Calculated properties

We ran r2SCAN+rVV10 on AgSiTe2 (P4/nmm) and found that its D_calc is 6.70 g/cm3, its decomposition energy ΔEd (compound minus competing phases) is 175 meV/atom, its cohesive energy Ec is 3.16 eV/atom and its electronic DOS g(EF) is 0.42 per eV per atom.
We ran r2SCAN on MoMnC (P2/m) and found that its average volume per atom is 11.6 Å3/atom.
We ran r2SCAN on SrCa3Ti3VN8 (P2_1/m) and found that its maximum local moment m_max is 0.61 μB, its μ0M is 0.00 T, its magnitude of the spin polarization at the Fermi level is 0.00 % and its E(lowest non-FM order) − E(FM) is -10 meV per magnetic atom.
We ran r2SCAN on MnTc3O8 (P2) and found that its net spin moment is 0.00 Bohr magnetons per atom.
We ran G0W0@HSE06 on KTlBiF6 (Cmmm) and found that its minimum direct G0W0 band gap (HSE06 starting point) is 5.45 eV and its G0W0 offset of the lowest direct gap above the band gap (HSE06 starting point) is 0.22 eV.
We ran r2SCAN on B2 MnZn (Pm-3m) and found that its formation energy is -0.11 eV/atom.
When Sr2GeTcO6 (Fm-3m) is calculated with r2SCAN, the net spin moment is 0.00 Bohr magnetons per atom.
When Ba2Mn3CuAs3Te (P4/nmm) is calculated with r2SCAN, the incompressibility is 50 GPa.
When Y2ZrGeTe6 (Fdd2) is calculated with r2SCAN+rVV10, the D_calc is 5.60 g/cm3.
When CaMn2F6 (P-3m1) is calculated with r2SCAN+U, the incompressibility is 105 GPa.
When Li2CuAs (F-43m) is calculated with HSE06, the theoretical direct band gap is 1.45 eV.
We ran r2SCAN on InW2N5 (Cmcm) and found that its average volume per atom is 12.9 Å3/atom.
We ran HSE06 on MoPO4·H2O (C2/c) and found that its theoretical direct band gap is 3.65 eV and its theoretical fundamental gap including spin–orbit effects is 3.54 eV.
We ran r2SCAN on Zr5N6 (Cmcm) and found that its average volume per atom is 12.3 Å3/atom.
We ran PBEsol+DMFT at 600 K with a fixed double counting on Mn3FeBe2B4 (Amm2) (double counting: fixed, bands: pbesol, kelvin: 600) and found that its share of the density of states projected onto magnetic ions at the poorer gap edge in dynamical mean-field theory (0 if there is no gap or a wide band sets it) is 0.00 %.
We ran r2SCAN+rVV10 on Sb3S4 (C2/m) and found that its formation energy is -0.29 eV/atom.